Computed values

crystal & case & functional & remark & result \\
\hline
adsorbate-free β-Si₃N₄(0001) & N atom (bonded to C and W) of intact adsorbed W(NtBu)2(NMe2)2, adsorbed at an areal density of 0.67/nm² & r2SCAN ΔSCF on r2SCAN+rVV10 geometries & not checked against measurements; the surface is metastable, as it has a lower form; partly dissociated, with a bond stretched by over 18% & initial-state part of the N 1s shift (relative to N bonded to C and W in gaseous W(NtBu)2(NMe2)2) 2.62 eV \\
bare h-La₂O₃(0001) & N atom (bonded to H and 2 Si, and to La of the surface) of intact adsorbed SiMe3(NHSiMe3), adsorbed at an areal density of 0.83/nm² & r2SCAN ΔSCF on r2SCAN+rVV10 geometries & not checked against measurements & initial-state part of the N 1s shift (relative to N bonded to H and 2 Si in gaseous SiMe3(NHSiMe3)) 0.74 eV \\
bare, unpassivated (101̄0) AlN & N atom (bonded to N and O) of intact adsorbed N2O, adsorbed at an areal density of 1.08/nm² & r2SCAN ΔSCF on r2SCAN+rVV10 geometries & not checked against measurements & initial-state part of the N 1s shift (relative to N bonded to N and O in gaseous N2O) -3.83 eV \\